Simulation summary

[GGA-PBEsol] rhombohedral Fe₃CoNi (#160) (remark: not the ground state): elastic constant C13 = 62.14 GPa, elastic constant C33 = 396.1 GPa, elastic constant C44 = 36.77 GPa, largest spin moment on one atom = 2.245 μB, Poisson's ratio (Hill average) = 0.320, longitudinal speed of sound in a polycrystal = 4.960 km/s
[r²SCAN] PdNi2Ag3In9 (P3m1): density of states within about 0.4 eV of the Fermi level = 0.289 states/eV per atom
[DFT-LDA] Sc2In2AlN5 (R-3m), Ti substituting for Sc, 1 in 8 (remark: doubtful): net spin moment of the cell = 0.103 μB, largest spin moment on one atom = 0.058 μB
[HSE] cubic ScNbCo₄ (#216), neutral Oᵢ, 24-atom cell, from the pure elements (remark: doubtful: it includes the strain energy of another functional's geometry): formation energy = -2.3 eV